DFT results

At the r2SCAN level, Sr₃CaSn₄O₁₂ (Pm) (evaluated at temperature T = 600 K) shows a median MFP of heat-carrying phonons of 18 nm, a median group speed of heat-conducting phonon modes of 3.4 km s⁻¹ and a median τ of heat-carrying phonons of 4.3 ps. At the r2SCAN level, AgCd₂GaS₄ (I4̄2m) (evaluated at temperature T = 300 K) shows a median MFP of heat-carrying phonons of 69 nm, a median group speed of heat-conducting phonon modes of 1.9 km s⁻¹ and a median τ of heat-carrying phonons of 31 ps. According to r2SCAN+rVV10, Ba₂SnSe₃F₂ (Pnma) (evaluated at temperature T = 300 K) has a median MFP of heat-carrying phonons of 26 nm, a median group speed of heat-conducting phonon modes of 1.8 km s⁻¹ and a median τ of heat-carrying phonons of 14 ps. At the r2SCAN level, YOF (Pnma) (evaluated at temperature T = 300 K) shows a median MFP of heat-carrying phonons of 15 nm, a median group speed of heat-conducting phonon modes of 3.1 km s⁻¹ and a median τ of heat-carrying phonons of 5.2 ps. At the r2SCAN+U level, CrVO4-type TiPO4 (Cmcm) (at 300 K) shows a median MFP of heat-carrying phonons of 42 nm, a median group speed of heat-conducting phonon modes of 4.0 km s⁻¹ and a median τ of heat-carrying phonons of 9.8 ps. According to r2SCAN, CoGa3 (P42/mnm) (at 600 K) has a median MFP of heat-carrying phonons of 1.8 nm, a median group speed of heat-conducting phonon modes of 2.0 km s⁻¹ and a median τ of heat-carrying phonons of 1.3 ps. At the r2SCAN level, LiMgAlF₆ (P321) (evaluated at temperature T = 600 K) shows a median MFP of heat-carrying phonons of 10 nm, a median group speed of heat-conducting phonon modes of 3.6 km s⁻¹ and a median τ of heat-carrying phonons of 2.4 ps. According to r2SCAN, ZnV2Te2O10 (P-1) (at 300 K) has a median MFP of heat-carrying phonons of 12 nm, a median group speed of heat-conducting phonon modes of 2.7 km s⁻¹ and a median τ of heat-carrying phonons of 4.6 ps. At the r2SCAN level, CuMg4O5 (C2/m) (at 300 K) shows a median MFP of heat-carrying phonons of 85 nm, a median group speed of heat-conducting phonon modes of 5.1 km s⁻¹ and a median τ of heat-carrying phonons of 14 ps. At the r2SCAN level, CaFe2O4-type SrIn₂O₄ (evaluated at temperature T = 600 K) shows a median MFP of heat-carrying phonons of 15 nm, a median group speed of heat-conducting phonon modes of 2.9 km s⁻¹ and a median τ of heat-carrying phonons of 4.4 ps. According to r2SCAN+U, Mg₃FeSi₂O₈ (Pmc2₁) (evaluated at temperature T = 600 K) has a median MFP of heat-carrying phonons of 12 nm, a median group speed of heat-conducting phonon modes of 4.3 km s⁻¹ and a median τ of heat-carrying phonons of 2.7 ps. According to r2SCAN, half-Heusler HfNiSn (F-43m) (at 300 K) has a median MFP of heat-carrying phonons of 74 nm, a median group speed of heat-conducting phonon modes of 2.6 km s⁻¹ and a median τ of heat-carrying phonons of 22 ps.